tetragonal cobalt monotelluride (P4/nmm) by PBEsol+DMFT => largest screened d-shell local moment in the paramagnetic phase 0.267 μ_B, largest instantaneous d-electron local moment 1.452 μ_B
triclinic ScSb3Se4Te2 (P1), neutral Te-site vacancy (VTe) (site 1 of 2), cell size N_atoms = 30 by r2SCAN+D3(BJ) => average nearest-neighbor outward relaxation at the defect site -0.161 Å, maximum atomic displacement in the host lattice 0.465 Å